Calculated properties

diamond cubic silicon, Al<sub>i</sub>, spin state with total moment 1 μB for defect charge +2 and 0 μB for defect charge +1; r²SCAN (remark: one charge would lose its carrier to a band; such values missed their lab check); relaxation energy (charge +2, from the geometry of charge +1): 0.01 eV; Huang Rhys factor (charge +2, from the geometry of charge +1): 0.29; effective phonon energy (charge +2, along the +2/+1 configuration coordinate): 33 meV; relaxation energy (charge +1, from the geometry of charge +2): 0.01 eV; Huang Rhys factor (charge +1, from the geometry of charge +2): 0.29; effective phonon energy (charge +1, along the +2/+1 configuration coordinate): 33 meV
IGZO (#10), Vac<sub>In</sub>, cation-ordered structure, In site coordinated by 6 O, average distance 2.19 Å, total magnetic moment 1 μB for q = 0 and 2 μB for q = -1, metastable configuration for q = 0; DD-r²SCAN (remark: may be a broken-symmetry spin state; one charge is never the lowest (negative U); from an extrapolated curve; such values missed their lab check); relaxation energy (charge 0, from the geometry of charge -1): 1.32 eV; Huang Rhys factor (charge 0, from the geometry of charge -1): 44
beta-silicon nitride (#176), C<sub>i</sub>, μ<sub>tot</sub>(q = +1) = 1 μB, μ<sub>tot</sub>(q = 0) = 2 μB, q = +1 in a metastable atomic configuration; HISS (remark: such values missed their lab check); relaxation energy (charge 0, from the geometry of charge +1): 2.79 eV
polar orthorhombic hafnium oxide (#29), Ta<sub>Hf</sub>, spin state with total moment 1 μB for defect charge 0 and 2 μB for defect charge -1; HSE06 (remark: such values missed their lab check); relaxation energy (charge 0, from the geometry of charge -1): 0.88 eV; Huang Rhys factor (charge 0, from the geometry of charge -1): 16; effective phonon energy (charge 0, along the 0/-1 configuration coordinate): 47 meV; relaxation energy (charge -1, from the geometry of charge 0): 0.80 eV; Huang Rhys factor (charge -1, from the geometry of charge 0): 15; effective phonon energy (charge -1, along the 0/-1 configuration coordinate): 44 meV
monoclinic zirconia (#14), Te<sub>O</sub>, O site type: 4 × Zr at mean 2.21 Å, spin polarization 0 μB at q = +6 and 1 μB at q = +5; HSE06 (remark: it has rearranged away from the named sites; one charge is never the lowest (negative U); an unsure charge correction; such values missed their lab check); relaxation energy (charge +6, from the geometry of charge +5): 1.70 eV; relaxation energy (charge +5, from the geometry of charge +6): 2.15 eV
zinc-blende SiGe (#216), F<sub>i</sub>, atomically ordered alloy, net magnetization 0 μB/cell (q = +1), 1 μB/cell (q = 0); r²SCAN (remark: the same atoms are lower as another defect; one charge is never the lowest (negative U); from an extrapolated curve; such values missed their lab check); relaxation energy (charge 0, from the geometry of charge +1): 0.16 eV; Huang Rhys factor (charge 0, from the geometry of charge +1): 12
4H-silicon carbide, Ni<sub>Si</sub>, h configuration on the Si sublattice, M(q = +1) = 1 μ_B, M(q = 0) = 2 μ_B; DD-r²SCAN (remark: such values missed their lab check); relaxation energy (charge +1, from the geometry of charge 0): 0.27 eV; Huang Rhys factor (charge +1, from the geometry of charge 0): 4.1; effective phonon energy (charge +1, along the +1/0 configuration coordinate): 53 meV; relaxation energy (charge 0, from the geometry of charge +1): 0.29 eV; Huang Rhys factor (charge 0, from the geometry of charge +1): 4.3; effective phonon energy (charge 0, along the +1/0 configuration coordinate): 57 meV
quartz (silica) (#154), Y<sub>Si</sub>, spin state with total moment 1 μB for defect charge 0 and 0 μB for defect charge -1; HSE06 (remark: it has rearranged away from the named sites; such values missed their lab check); relaxation energy (charge 0, from the geometry of charge -1): 0.94 eV; relaxation energy (charge -1, from the geometry of charge 0): 2.68 eV
bixbyite indium oxide (#206), Be<sub>In</sub>, In site type: 6 × O at mean 2.19 Å, spin polarization 2 μB at q = +1 and 1 μB at q = 0; r²SCAN (remark: the same atoms are lower as another defect; from an extrapolated curve; such values missed their lab check); relaxation energy (charge +1, from the geometry of charge 0): 0.56 eV; Huang Rhys factor (charge +1, from the geometry of charge 0): 17
beta-gallium oxide (#12), C<sub>O</sub>, O site type: 3 × Ga at mean 1.87 Å, spin polarization 1 μB at q = +5 and 0 μB at q = +4; r²SCAN (remark: it has rearranged away from the named sites; the same atoms are lower as another defect; an unsure charge correction; one charge would lose its carrier to a band; from an extrapolated curve; such values missed their lab check); relaxation energy (charge +5, from the geometry of charge +4): 1.08 eV
disilicon dinitride oxide (#36), Vac<sub>Si</sub>, spin state with total moment 1 μB for defect charge -3 and 0 μB for defect charge -4; DD-r²SCAN (remark: an unsure charge correction; such values missed their lab check); relaxation energy (charge -3, from the geometry of charge -4): 1.02 eV; Huang Rhys factor (charge -3, from the geometry of charge -4): 17; effective phonon energy (charge -3, along the -3/-4 configuration coordinate): 51 meV; relaxation energy (charge -4, from the geometry of charge -3): 1.11 eV; Huang Rhys factor (charge -4, from the geometry of charge -3): 18; effective phonon energy (charge -4, along the -3/-4 configuration coordinate): 55 meV
diamond-cubic germanium (#227), Ir<sub>Ge</sub>, spin state with total moment 1 μB for defect charge 0 and 0 μB for defect charge -1; HSE06 (remark: the spin is unsure; such values missed their lab check); relaxation energy (charge 0, from the geometry of charge -1): 0.18 eV; Huang Rhys factor (charge 0, from the geometry of charge -1): 17; effective phonon energy (charge 0, along the 0/-1 configuration coordinate): 11 meV; relaxation energy (charge -1, from the geometry of charge 0): 0.17 eV; Huang Rhys factor (charge -1, from the geometry of charge 0): 16; effective phonon energy (charge -1, along the 0/-1 configuration coordinate): 11 meV